{"formula": "LiBa3Ru2O9", "sg": "No. 164", "case": "neutral vacant O site (Va_O) (next to 2 Ru), simulation box of 30 atoms", "xc": "r2SCAN+rVV10", "DOS near EF (about ±0.4 eV) [states/eV per atom]": 0.588}
{"formula": "NaZnSb", "sg": "No. 129", "case": "neutral interstitial Na (Na_i), (001)-oriented, in-plane biaxial strain of -1.5%, supercell size 24 atoms", "xc": "LDA", "DOS near EF (about ±0.4 eV) [states/eV per atom]": 0.164}